Calculated properties

Compound  Space group  Method  Result  measured
Ga3S6Y  R-3, no. 148  r2SCAN meta-GGA  mass density 3.90 g/cc; decomposition energy (negative if stable) 141 meV/atom; atomization energy per atom 4.11 eV atom⁻¹  -
juangodoyite C2CuNa2O6  -  r2SCAN meta-GGA  mass density 3.01 g/cc; decomposition energy (negative if stable) -33 meV/atom; atomization energy per atom 5.07 eV atom⁻¹  density = 2.984 g/cm³ (juangodoyite, powder, calculated from X-ray cell)
Y4BiTe3  I4/mmm  r²SCAN+rVV10  mass density 6.68 g/cc; decomposition energy (negative if stable) 18 meV/atom; atomization energy per atom 4.89 eV atom⁻¹; DOS at EF 0.51 per eV per atom  -
AlSiCN  Pmn21  r2SCAN meta-GGA  mass density 3.24 g/cc; decomposition energy (negative if stable) 53 meV/atom; atomization energy per atom 6.08 eV atom⁻¹  -
cubic sodium tetraselenophosphate  -  r²SCAN+rVV10  mass density 3.63 g/cc; decomposition energy (negative if stable) -24 meV/atom; atomization energy per atom 3.12 eV atom⁻¹  -
Mg2SnGeN4  Pc  r2SCAN meta-GGA  mass density 4.80 g/cc; decomposition energy (negative if stable) 6 meV/atom; atomization energy per atom 4.33 eV atom⁻¹  -
In2O7V2  Fd-3m, no. 227  r²SCAN+U  mass density 6.18 g/cc; decomposition energy (negative if stable) 69 meV/atom  -
Ca2NbO6Sc  P21/c, no. 14  r2SCAN meta-GGA  mass density 4.28 g/cc; decomposition energy (negative if stable) -25 meV/atom; atomization energy per atom 6.59 eV atom⁻¹  -
Ca3TlN  Pm-3m  r2SCAN meta-GGA  mass density 4.73 g/cc; decomposition energy (negative if stable) 27 meV/atom; atomization energy per atom 3.39 eV atom⁻¹; DOS at EF 0.55 per eV per atom  -
Al2Cu9Y3  Immm, no. 71  r2SCAN meta-GGA  mass density 6.64 g/cc; decomposition energy (negative if stable) 42 meV/atom; atomization energy per atom 4.18 eV atom⁻¹; DOS at EF 0.47 per eV per atom  -
Fe3MnSi4  R3, no. 146  r2SCAN meta-GGA  mass density 6.25 g/cc; decomposition energy (negative if stable) 24 meV/atom; atomization energy per atom 4.77 eV atom⁻¹; DOS at EF 0.53 per eV per atom  -
As2MgNd2O2Zn  P-4m2, no. 115  r²SCAN+rVV10  mass density 6.19 g/cc; decomposition energy (negative if stable) 96 meV/atom  -